monoclinic Ir2 Mg3 Y4 [P2/m]
functional: DFT-r2SCAN
perceptual lightness L*: 80
color coordinate a*: -1
CIELAB b*: 4
CIELAB chroma C*: 4

ZrNbPd14 [P4/mmm]
functional: DFT-r2SCAN
perceptual lightness L*: 83
color coordinate a*: -1
CIELAB b*: 2
CIELAB chroma C*: 2

hexagonal Ga3 Ir1 Ta2 [P63/mmc]
functional: DFT-r2SCAN
perceptual lightness L*: 74
color coordinate a*: 2
CIELAB b*: -1
CIELAB chroma C*: 2

Ba4O3F [Pm-3m]
functional: DFT-r2SCAN
perceptual lightness L*: 19
color coordinate a*: 47
CIELAB b*: -6
CIELAB chroma C*: 48

orthorhombic As2 Au1 Ba1 [Cmcm]
functional: r²SCAN+rVV10
perceptual lightness L*: 67
color coordinate a*: 1
CIELAB b*: 1
CIELAB chroma C*: 2

rhombohedral La3 Pt2 Rh7 [R-3m]
functional: DFT-r2SCAN
perceptual lightness L*: 82
color coordinate a*: 2
CIELAB b*: 3
CIELAB chroma C*: 4

orthorhombic Mg7 Rh2 Sn2 [Immm]
functional: DFT-r2SCAN
perceptual lightness L*: 79
color coordinate a*: 1
CIELAB b*: -1
CIELAB chroma C*: 2

tetragonal Al2 La1 Zn2 [I4/mmm]
functional: DFT-r2SCAN
perceptual lightness L*: 81
color coordinate a*: 2
CIELAB b*: -1
CIELAB chroma C*: 2

rhombohedral Au1 Br1 Hg3 [R-3m]
functional: r²SCAN+rVV10
perceptual lightness L*: 69
color coordinate a*: -1
CIELAB b*: -9
CIELAB chroma C*: 9

SrPd4Bi12 [Im-3]
functional: r²SCAN+rVV10
perceptual lightness L*: 83
color coordinate a*: 2
CIELAB b*: 3
CIELAB chroma C*: 4

Mg5Ag4In4 [I4/m]
functional: DFT-r2SCAN
perceptual lightness L*: 93
color coordinate a*: 0.00
CIELAB b*: 0.00
CIELAB chroma C*: 0.00

orthorhombic Mg7 Ni5 Y1 [Imm2]
functional: DFT-r2SCAN
perceptual lightness L*: 79
color coordinate a*: 5
CIELAB b*: 0.00
CIELAB chroma C*: 5

tetragonal Al1 Ga1 Mn2 [P4/mmm]
functional: DFT-r2SCAN
perceptual lightness L*: 74
color coordinate a*: 2
CIELAB b*: 1
CIELAB chroma C*: 2

hexagonal N2 S1 Sc3 [P63/mmc]
functional: DFT-r2SCAN
perceptual lightness L*: 53
color coordinate a*: 17
CIELAB b*: 5
CIELAB chroma C*: 18

hexagonal Rh3 Si2 Sr1 [P6/mmm]
functional: DFT-r2SCAN
perceptual lightness L*: 83
color coordinate a*: -5
CIELAB b*: 9
CIELAB chroma C*: 10

tetragonal Mn2 Pd1 Pt1 [I4/mmm]
functional: DFT-r2SCAN
perceptual lightness L*: 85
color coordinate a*: -1
CIELAB b*: 0.00
CIELAB chroma C*: 1

tetragonal Bi1 C1 Sc2 Y1 [P4/mmm]
functional: DFT-r2SCAN
perceptual lightness L*: 64
color coordinate a*: 5
CIELAB b*: -2
CIELAB chroma C*: 6

orthorhombic Ca1 Cu4 Si2 [Cmmm]
functional: DFT-r2SCAN
perceptual lightness L*: 77
color coordinate a*: 4
CIELAB b*: 9
CIELAB chroma C*: 10

La2Rh2CuGe3 [Amm2]
functional: DFT-r2SCAN
perceptual lightness L*: 72
color coordinate a*: 3
CIELAB b*: -1
CIELAB chroma C*: 3

Ni2GaGe2 [Pmmn]
functional: DFT-r2SCAN
perceptual lightness L*: 82
color coordinate a*: -3
CIELAB b*: 5
CIELAB chroma C*: 6

Ca2Ni3RhSb4 [P-4m2]
functional: DFT-r2SCAN
perceptual lightness L*: 72
color coordinate a*: 6
CIELAB b*: 6
CIELAB chroma C*: 8

NbRuTe [R-3m]
functional: r²SCAN+rVV10
perceptual lightness L*: 73
color coordinate a*: -1
CIELAB b*: -3
CIELAB chroma C*: 3

monoclinic Ge1 Pt2 Si2 [P21/m]
functional: DFT-r2SCAN
perceptual lightness L*: 78
color coordinate a*: 1
CIELAB b*: 4
CIELAB chroma C*: 4

ScPd2In2 [P-3m1]
functional: DFT-r2SCAN
perceptual lightness L*: 76
color coordinate a*: 2
CIELAB b*: 2
CIELAB chroma C*: 3

hexagonal Al1 Ni3 Y2 [P63/mmc]
functional: DFT-r2SCAN
perceptual lightness L*: 82
color coordinate a*: 2
CIELAB b*: 4
CIELAB chroma C*: 4

tetragonal Cu1 Ir3 Sn4 Sr2 [P-4m2]
functional: DFT-r2SCAN
perceptual lightness L*: 78
color coordinate a*: 1
CIELAB b*: 5
CIELAB chroma C*: 5

cubic Er4 Sb3 [I-43d]
functional: r²SCAN+rVV10
perceptual lightness L*: 66
color coordinate a*: 7
CIELAB b*: -3
CIELAB chroma C*: 8

Ti2PdPt9 [P4/mmm]
functional: DFT-r2SCAN
perceptual lightness L*: 85
color coordinate a*: 0.00
CIELAB b*: 0.00
CIELAB chroma C*: 0.00

tetragonal Ni1 Ru1 Ti2 [P4/mmm]
functional: DFT-r2SCAN
perceptual lightness L*: 76
color coordinate a*: -1
CIELAB b*: -4
CIELAB chroma C*: 4

L10-ordered FeAu
functional: DFT-r2SCAN
perceptual lightness L*: 79
color coordinate a*: 10
CIELAB b*: 11
CIELAB chroma C*: 14

cubic Ga1 Ir1 Pd1 Sc1 [F-43m]
functional: DFT-r2SCAN
perceptual lightness L*: 70
color coordinate a*: 1
CIELAB b*: 3
CIELAB chroma C*: 3

Sr2Zn4In3Ge [P-4m2]
functional: DFT-r2SCAN
perceptual lightness L*: 80
color coordinate a*: 0.00
CIELAB b*: 4
CIELAB chroma C*: 4